Calculated properties

compound	case	method	remark	Bader charge of Hf (ground state) [e]	Bader charge of Hf (with the core hole, counting its charge) [e]
hydroxyl-covered monoclinic HfO2(-111) with OH densities of 2.3 nm⁻² (terminal) and 2.3 nm⁻² (bridging)	surface Hf atom (bonded to 6 O, and to O of the adsorbate; 1.8 Å below the adsorbate-free surface's top heavy atom; one of 2 alike) beside the adsorbed product of the step OH* + MeSO3H → O3SMe* + H2O, adsorption density 0.76 nm⁻²	r2SCAN on r2SCAN+rVV10 geometries	the product may have lower forms	2.67	2.82